Calculated properties

Q: What does hybrid DFT (HSE06) give for Mg2Zn3S4Se (space group Cm)?
A: The atomic volume is 21.7 Å^3/atom.